Simulation summary

When Rb2CuAuC4 in Pmmm (at 1 GPa) is calculated with MACE-MPA-0 (machine-learned potential), the lowest Γ-point phonon frequency excluding acoustic modes (imaginary reported as negative) is 32.65 cm-1. When Be6S5O in P31m (+1.6% biaxial strain in the (0001) plane, other dimensions held) is calculated with r²SCAN+D3(BJ), the lowest Γ-point phonon frequency excluding acoustic modes (imaginary reported as negative) is 182.8 cm-1, the average ε_∞ is 4.850, the n_avg (long-wavelength limit, mean over directions) is 2.202 and the optical anisotropy Δn (n_e − n_o) is 0.015. When CuIn in P63/mmc (+3% uniaxial strain along [1-100]) is calculated with MACE-MPA-0 (machine-learned potential), the lowest Γ-point phonon frequency excluding acoustic modes (imaginary reported as negative) is 92.85 cm-1. We ran optB88-vdW on Ni5Al3 in Cmmm, orthorhombic ((100) plane strained biaxially by +2%) and found that its lowest Γ-point phonon frequency excluding acoustic modes (imaginary reported as negative) is 98.14 cm-1. When L12 Mg3In is calculated with HISS, the lowest Γ-point phonon frequency excluding acoustic modes (imaginary reported as negative) is 130.9 cm-1. When S in P3221 (+3.6% shear strain between [1-100] and [11-20]) is calculated with HSE06+D3, the lowest Γ-point phonon frequency excluding acoustic modes (imaginary reported as negative) is 17.40 cm-1. We ran GGA-PBEsol on Li2BaMg2Ga2 in R-3m, rhombohedral and found that its lowest Γ-point phonon frequency excluding acoustic modes (imaginary reported as negative) is 63.87 cm-1, its basal-plane resistivity due to electron-phonon scattering at 300 K is 36.65 uOhm cm, its e-ph resistivity at 300 K (I ∥ c) is 109.7 uOhm cm, its electron-phonon coupling parameter is 0.643 and its electron MFP at 300 K is 4.163 nm. When CdBe3S3Se in Pmm2, orthorhombic ([100] axis strained uniaxially by -3%) is calculated with r2SCAN meta-GGA, the lowest Γ-point phonon frequency excluding acoustic modes (imaginary reported as negative) is 66.53 cm-1. When dinickel orthosilicate spinel is calculated with r2SCAN meta-GGA, the lowest Γ-point phonon frequency excluding acoustic modes (imaginary reported as negative) is 168.4 cm-1. When Zr2NiZn in P4/mmm, tetragonal is calculated with GGA-PBEsol, the lowest Γ-point phonon frequency excluding acoustic modes (imaginary reported as negative) is 84.48 cm-1. We ran r2SCAN meta-GGA on ScGe2TaO8 in I-4, tetragonal and found that its lowest Γ-point phonon frequency excluding acoustic modes (imaginary reported as negative) is 147.3 cm-1. We ran r2SCAN meta-GGA on K2S2O5 in P21/m (-1.5% biaxial strain in the (001) plane) and found that its lowest Γ-point phonon frequency excluding acoustic modes (imaginary reported as negative) is 58.27 cm-1.